hybrid DFT (HSE06) predicts that a vacancy of Ga in wurtzite GaN [P63mc] (charge 0, spin 3/2, about C3v symmetry, nucleus: Ga with 4 N at 1.94 to 1.95 Å, 4.41 Å from the atom with the most spin, mean of 6 alike) (remark: the isotropic part lacks core polarization) has a ⁶⁹Ga isotropic hyperfine coupling of -2.51 MHz and an axial hyperfine coupling constant b of ⁶⁹Ga (with A∥ = a + 2b) of 0.20 MHz.